We ran HSE06 on a complex of a silicon vacancy defect and carbon-site fluorine in 4H-SiC (4H polytype, charge 0, spin 1/2, on the hexagonal site of C and the quasi-cubic site of Si, about C1 symmetry, nucleus: C with 4 Si at 1.88 to 1.90 Å, 2.93 Å from the atom with the most spin) and found that its isotropic HFCC for ¹³C is 14.8 MHz, its ¹³C anisotropic hyperfine parameter b (A∥ = a + 2b) is 5.70 MHz, its N↑ − N↓ in the atom's Voronoi cell is 0.048 electrons, its N_s↑ − N_s↓ in the atom's PAW sphere is 0.003 electrons and its site-projected net spin of p character (PAW sphere) is 0.030 electrons.